Computed values

According to r²SCAN ΔSCF, amorphous Ga-Zn oxide (Ga:Zn = 5:1) (defect-free, quenched sample 5) (remark: such values missed their lab check; a learned potential made the glass) has a shift in the mean binding-energy separation (O 1s minus Ga 2p) with respect to crystalline β-Ga2O3 of -0.09 eV and an avg. O 1s − Zn 2p BE separation shift (sample minus ZnO crystal) of 0.03 eV.